Computed values

Formula, Space group, Method, Width of the energy range where the principal components of Re ε differ in sign [eV], Mean interband ε″ (800–2500 nm)
Ca3Pd7Al2, R-3m, r²SCAN, 0.00, 45
YMg5Pt, #63, r²SCAN, 0.00, 59
Sc4RuIr2Sn, R-3m, r²SCAN, 0.00, 46
RbAu2Tl2, #12, r²SCAN, 0.00, 26
La4Se3, #166, r2SCAN+rVV10, 0.00, 29
LaZn2Ga, #38, r²SCAN, 0.00, 45
BaY2Ga6, #191, r²SCAN, 0.00, 18
Ca4YAu5, #123, r²SCAN, 0.00, 15
MgRhZn2, #123, r²SCAN, 0.00, 22
Ni8GaSb2, #12, r²SCAN, 0.00, 40
Zr4RhCu3, #166, r²SCAN, 0.00, 51
AgIn2Ga2, #127, r²SCAN, 0.00, 81
Mn4Fe2Ga3, P-3m1, r²SCAN, 0.00, 20
Ba2Au4Zn3In, P-4m2, r²SCAN, 0.00, 41
Sr2Pd3Sn4, #69, r²SCAN, 0.00, 32
LiSn, #10, r²SCAN, 0.00, 44